Computed values

The reaction N-H* + RuO4 → N-RuO3(OH)* on a-Si3N4 slab terminated by NH2 (4.3 nm⁻²) and NH (4.3 nm⁻²) (in-plane cell area 1.16 nm²) was studied in r2SCAN+rVV10 (remark: this method missed its lab check on barriers; a lower path may exist; a spin crossing wasn't calculated; an electron probably moves on adsorption; its edge-sharing tetrahedra may be unusually reactive; its electronic state is in doubt; one patch of a glass that a learned potential made; the slab has a lower form), where its activation barrier (from the adsorbed state) equals 1.23 eV.

SiH4 on unpassivated, bare Ti(0001) (coverage 0.84 per nm², reacted: split into SiH (on Ti) and 3 × H (on Ti), 3 Si-H bonds opened) was studied in RPBE (remark: the same calculation in r2SCAN+rVV10 missed its lab check; the slab's magnetism is unchecked), where its reactive adsorption energy from the gas (negative if exothermic) equals -3.78 eV.

Sr2Pt2Cd (Immm) (r2SCAN structure, axes a < b < c) was studied in hybrid DFT (HSE06), where its ballistic conductance per area (across the (001) plane) equals 0.323 ×10¹⁵ S/m², its ballistic conductance per area (across the (100) plane) equals 0.502 ×10¹⁵ S/m², its ballistic conductance per area (across the (010) plane) equals 0.479 ×10¹⁵ S/m², its ballistic conductance per area (across the (110) plane) equals 0.512 ×10¹⁵ S/m², its ballistic conductance per area (across the (101) plane) equals 0.498 ×10¹⁵ S/m² and its ballistic conductance per area (across the (011) plane) equals 0.457 ×10¹⁵ S/m².

the reaction CrCl2(g) + e⁻ → CrCl⁺(g) + Cl⁻(g) + e⁻ was studied in PBE0-D3(BJ)//ωB97X-D3(BJ) (remark: not checked against measurements), where its thermochemical threshold energy at 0 K equals 8.56 eV.

trifluoroacetylacetone (enol) adsorbed on bare Ge(100), with buckled dimers (p(2×2)) (molecularly adsorbed at 0.78 per nm²) was studied in r2SCAN+rVV10 (remark: this method missed its lab check), where its adsorption energy (negative if bound) equals -1.67 eV.

Within rev-vdW-DF2//r2SCAN+rVV10, the etch step (*O)3SiH + HF(g) + NH3(g) → (*O)2SiHF + *OH + NH3(g) (HF breaking the Si-O back bond, with NH3 as the proton's relay) on α-cristobalite SiO2(101) with 4.9 Si-H per nm² (A_cell = 1.63 nm²) (remark: r2SCAN+rVV10 missed its lab check on barriers; a higher saddle may lie on the way; the saddle covers only a later part of the step; the saddle covers only part of the step) is found to have a reverse barrier (from the adsorbed products) of 0.05 eV.

Within DD-r2SCAN, interstitial Zn in diamond cubic Si (Fd-3m) (in its lowest form at each charge) is found to have a transition level above valence band (+1/0) of 0.63 eV, a pressure coefficient of the transition level's height above the valence band (+1/0) of -5 meV/GPa and a pressure coefficient of the transition level's depth below the conduction band (+1/0) of -12 meV/GPa.

an isolated pair of neutral P and Ge atoms (lowest electronic state found, relative to the separate atoms) was studied in scalar-relativistic LDA (remark: not checked against measurements), where its interaction energy (0.2 Å apart) equals 9074.0 eV, its interaction energy (0.25 Å apart) equals 5662.3 eV, its interaction energy (0.3 Å apart) equals 3668.0 eV, its interaction energy (0.35 Å apart) equals 2470.2 eV, its interaction energy (0.4 Å apart) equals 1733.5 eV and its interaction energy (0.45 Å apart) equals 1262.7 eV.

A surface W atom (bonded to H and 10 W; level with the adsorbate-free surface's top heavy atom; one of 2 alike) beside reacted trisilylamine (split into H8NSi3 (on W) and H (on W)) on bare W(110) (coverage 0.88 per nm²) was studied in RPBE ΔSCF on r2SCAN+rVV10 geometries (remark: its lab check passed, but had no case like this; other products may be lower), where its core-level W 4f7/2 binding energy (from the Fermi level, calibrated to one measured line) equals 31.21 eV and its core-level W 4f7/2 binding-energy shift (relative to the substrate's own line) equals -0.18 eV.

Co(cyclo[C(CHCH3)CHCHCHCH])(EtCp) adsorbed on Al/Co-terminated CoAl(110) was studied in r2SCAN+rVV10//rev-vdW-DF2 (remark: the same calculation in rev-vdW-DF2 missed its lab check; the slab's lower magnetic state isn't used), where its formation energy (against Co(s), CH4(g) and H2(g)) equals 14.42 eV.

Within HSE06 on r2SCAN geometries, a Ga atom (neighbours O at 1.79, 1.82, 1.85 and 1.94 Å; nearest metal Ga at 3.01 Å; 2.51 Å from the defect) at interstitial H (charge +1; as a hydroxyl; nearest metals Zn at 2.5 Å, Ga at 2.5 Å, Zn at 2.5 Å, Ga at 2.7 Å and Zn at 3.0 Å) in a-InGaZnO4 at a low density of 5.53 g/cm³ (remark: such values missed their lab check; a learned potential made the glass; the sign means little, as η is near 1) is found to have a quadrupole coupling C_Q of ⁷¹Ga of 19.5 MHz and a field-gradient asymmetry η of 0.94.

Within r2SCAN+rVV10, an inhibitor layer of 3-hexyne (bound by hexyne → C6H9* + ½ H2) on bare (110) face of molybdenum (in-plane cell area 1.54 nm²) (remark: this method missed its lab check on layers' densities and losses) is found to have a saturation coverage (until sites run out or further molecules gain over 2.0 eV less than the first) of 3.3 molecules per nm².

clean TiN(100) with adsorbed SO2 (molecularly adsorbed at 0.86 per nm²) was studied in rev-vdW-DF2 (remark: the same calculation in r2SCAN+rVV10 missed its lab check), where its adsorption energy (negative if bound) equals -2.51 eV.

Within DFT (PBEsol), the polar Pca2₁ phase of HfO2 doped with N on 9.38% of anion sites and compensated by vacancies on 4.69% of O sites (zero stress, Hf32O55N6 supercell, single domain, axis 1 ∥ long axis, axis 3 ∥ P (fluorite reference)) (remark: not checked against measurements) is found to have a piezoelectric constant e33 of -0.23 C/m², a piezoelectric constant e31 of -0.69 C/m², a piezoelectric constant e32 of -0.85 C/m², a piezoelectric constant e15 of 0.02 C/m² and a piezoelectric constant e24 of 0.75 C/m².

CHOH* → CH* + OH* on Ir(211) was studied in rev-vdW-DF2, where its C-O distance in the transition state (breaking bond) equals 2.00 Å, its magnitude of the transition state's imaginary frequency (rigid slab) equals 346 cm-1, its net Bader charge on the adsorbate in the transition state equals -0.42 e and its zero-point correction to the forward barrier equals -0.05 eV.

A C atom (bonded to N) of gaseous methyl isocyanide (CNMe) (free molecule) was studied in r2SCAN on r2SCAN+rVV10 geometries, where its Bader charge of C (ground state) equals 0.91 e and its Bader charge of C (with the core hole, counting its charge) equals 0.64 e.

Within hybrid DFT (HSE06), Lu3Ni2Ge3 (Cmcm) (r2SCAN structure, axes a < b < c) is found to have a ballistic conductance per area (across the (001) plane) of 0.202 ×10¹⁵ S/m², a ballistic conductance per area (across the (100) plane) of 0.318 ×10¹⁵ S/m², a ballistic conductance per area (across the (010) plane) of 0.244 ×10¹⁵ S/m², a ballistic conductance per area (across the (110) plane) of 0.305 ×10¹⁵ S/m², a ballistic conductance per area (across the (101) plane) of 0.308 ×10¹⁵ S/m² and a ballistic conductance per area (across the (011) plane) of 0.228 ×10¹⁵ S/m².

Within DFT (r2SCAN), the zinc–vacancy pair (VNb–ZnNb) in Nb (at the global minimum of its migration energy profile) (remark: the same calculation in PBEsol missed its lab check) is found to have a lowest principal value of the elastic dipole (positive if it expands the crystal) of -14.0 eV, a middle principal value of the elastic dipole (positive if it expands the crystal) of -14.0 eV and a highest principal value of the elastic dipole (positive if it expands the crystal) of -11.1 eV.

Within r2SCAN+rVV10//rev-vdW-DF2, BO* dissociation to B* and O* on the Si-terminated (112) surface of tetragonal MoSi2 (remark: not checked against measurements; the surface itself rearranges; an adsorbed atom has sunk below the surface) is found to have a reaction energy (each species adsorbed separately) of 0.23 eV.

W-site Mo in amorphous Ni55W45 (sample mean, one value per site) was studied in DFT (r2SCAN) (remark: not checked against measurements; a learned potential made the glass; only 1 site gave a value), where its substitution energy (against bulk Mo and bulk W) equals -0.10 eV.

ZnO (P63mc) with H on 2.08% of the O sites (8.8×10²⁰ cm⁻³) (periodic array of neutral dopants, at the undoped r2SCAN lattice, site symmetry 3m, no spin-orbit coupling) was studied in DFT (r2SCAN) (remark: not checked against measurements; another form is close in energy, and other methods may prefer it), where its Fermi level above the conduction band edge (undoped host with as many electrons in jellium) equals 1.064 eV.

Within HSE06 on r2SCAN+rVV10 geometries, polar orthorhombic (Pca21) ZrO2 with Al on 6.25% of the cation sites and compensating vacancies on 1.56% of the O sites ((001) film at +2% biaxial strain, one quasi-random Zr30Al2O63 cell, lowest unconstrained path found for polarization reversal in 32 formula units) (remark: not checked against measurements; the polar phase is strongly distorted) is found to have a switching barrier of 57.8 meV per formula unit.

the aqueous equilibrium [Pb(OH)2(H2O)2] ⇌ [Pb(OH)3]⁻ + H2O + H⁺ was studied in PBE0-D3(BJ)/SMD//B3LYP-D4 with 12 explicit outer waters (remark: the same calculation in ωB97M-V/SMD missed its lab check; the method's mean absolute error on like measurements is 2.2 log units), where its pKa at 25 °C equals 9.9.

Within r2SCAN+rVV10//rev-vdW-DF2, the surface reaction NH3(ads) + F(ads) → NH2(ads) + HF(ads) on Si-terminated C49 TiSi2(021) (a < c < b setting) (remark: not checked against measurements) is found to have a reaction energy (each species adsorbed separately) of 0.51 eV.

Within ωB97X-D3(BJ), gaseous AuBr2⁺ (singlet, rearranged, cation of: gold dibromide) (remark: a ground state's spin is unsure; the ion may have a lower form) is found to have a zero-point energy of 0.037 eV.

Br-atom loss on electron ionization of gaseous PtBr3 (products: PtBr2⁺ + Br + 2 e⁻) was studied in r2SCAN-D4//ωB97X-D3(BJ) (remark: not checked against measurements; a ground state's spin is unsure), where its thermochemical threshold energy at 0 K equals 11.73 eV.

Within r2SCAN+rVV10, an unsupported 3-cation-layer ZrO2 (210) slab cleaved from the antipolar Pbca phase (Miller indices referred to a 10.1 × 5.3 × 5.1 Å cell, clean surface) (remark: not checked against measurements; it may have no barrier to the lower form; only metastable; the k-mesh can miss a band edge) is found to have an ionisation energy (face with the higher vacuum level) of 5.68 eV, an ionisation energy (face with the lower vacuum level) of 5.43 eV, an electron affinity (face with the higher vacuum level) of 2.15 eV, an electron affinity (face with the lower vacuum level) of 1.89 eV and a calculated band gap (counting any surface states) of 3.53 eV.

Within DFT (PBEsol), polar orthorhombic (Pca2_1) HfO2, Gd on 6.25% of cation sites, Si on 3.12% of cation sites, compensating O vacancies on 1.56% of O sites (relaxed lattice parameters and positions (zero stress), one Hf29Gd2SiO63 SQS, no configurational averaging) (remark: not checked against measurements) is found to have a lattice constant a of 5.239 Å, a lattice constant b of 5.041 Å and a lattice constant c of 5.070 Å.

Within ωB97X-D3(BJ), gaseous GaMe(CF3)⁺ (singlet, cation of: methyl(trifluoromethyl)gallium) is found to have a shortest Ga-C distance (center to ligand) of 1.907 Å, a longest Ga-C distance (center to ligand) of 2.021 Å and a C-Ga-C angle of 180 degrees.

A Sb atom (bonded to 3 Si) of gaseous tris(trimethylsilyl)antimony (Sb(SiMe3)3) (free molecule) was studied in PBEsol ΔSCF on r2SCAN+rVV10 geometries (remark: its lab check passed, but lacked some of these elements), where its core-level Sb 3d5/2 binding-energy shift (relative to Sb bonded to 3 H in gaseous SbH3) equals -2.50 eV.

Within HSE06 on r2SCAN+rVV10 geometries, 2D NbOI2 (monolayer, NbOI2 prototype) (+2% biaxial strain, nonpolar reference structure in the polar cell) (remark: not checked against measurements) is found to have an energy relative to the polar form of 224.64 meV per 8-atom cell.

Within ωB97M-V//PBE0-D3(BJ), the gas-phase reaction SnEt4 + H2O → SnEt3(OH) + C2H6 (remark: not checked against measurements; the barrier from the reactants' complex may be much higher) is found to have an activation enthalpy at 298 K (one step, from separated reactants) of 137.0 kJ/mol, a Gibbs energy of activation at 298 K and 1 bar (one step, from separated reactants) of 183 kJ/mol, a Gibbs energy of activation at 500 K and 1 bar (one step, from separated reactants) of 213 kJ/mol and a Gibbs energy of activation at 700 K and 1 bar (one step, from separated reactants) of 241 kJ/mol.